First-principles data

With r2SCAN50, we obtain for orthorhombic Pd₃Cs₂Se₄ (space group Fmmm, #69) (lattice parameters set to Cs₂Ni₃Se₄ values) a calculated smallest direct gap of 4.242 eV.
With hybrid DFT (HSE06), we obtain for trigonal Sn₂Pb₃MgS₆ (space group P3m1, #156) a calculated smallest direct gap of 0.495 eV and a hole mass (harmonic mean over directions) of 0.165 m_e.
With TASK, we obtain for tetragonal Al₃SbAs₂ (space group I4̄m2, #119) a calculated smallest direct gap of 2.342 eV.
Calculations on rhombohedral ZnMgBa₆S₈ (space group R32, #155) with hybrid DFT (HSE06) yield a calculated smallest direct gap of 3.044 eV.
Calculations on 4H-germanium (space group P6₃/mmc, #194) (under uniaxial strain of -2.4% in the [112̄0] direction) with r2SCAN0 yield a calculated smallest direct gap of 1.394 eV.
Calculations on monoclinic Ga₃InAs₄ (space group Pm, #6) (lattice parameters set to InGa₃P₄ values) with revPBE0 yield a calculated smallest direct gap of 2.133 eV. Measurements on In0.25Ga0.75As (alloy, F-43m) find a band gap of 1.18 eV (film, strained on GaAs, optical measurement).
Calculations on tetragonal CuScOS (space group P4/nmm, #129) with hybrid DFT (HSE06) yield a calculated smallest direct gap of 2.675 eV.
Calculations on La2ScAlO6 (space group P-6m2) with DFT-PBEsol yield a calculated smallest direct gap of 1.558 eV.
Calculations on rhombohedral Cd₅Mg₂S₇ (space group R3m, #160) with SCAN0 yield a calculated smallest direct gap of 3.408 eV.
Calculations on tetragonal Bi₂LaO₄I (space group P4/mmm, #123) with DD-r2SCANH+SOC yield a calculated smallest direct gap of 2.191 eV.
With GW (G0W0 from r2SCAN), we obtain for tetragonal Zn₂SSe (space group I4̄2d, #122) a calculated smallest direct gap of 3.074 eV.
Calculations on tetragonal Al₅As₂Sb₃ (space group I4̄m2, #119) (lattice parameters set to Ga₅As₂Sb₃ values) with hybrid DFT (HSE06) yield a calculated smallest direct gap of 1.686 eV.